Calculated properties

Compound  Case  Functional  Remark  ΔE relative to the polar Pca2_1 film [meV per formula unit]
tetragonal (P42/nmc) HfO2 with Gd on 6.25% of the cation sites and compensating vacancies on 1.56% of the O sites  clamped to the polar phase's (111) plane at +2% biaxial strain, in its own lowest orientation, one quasi-random Hf30Gd2O63 cell  PBEsol  the same calculation in r2SCAN+rVV10 missed its lab check; the tetragonal cell is distorted, and is tetragonal only on average  6.3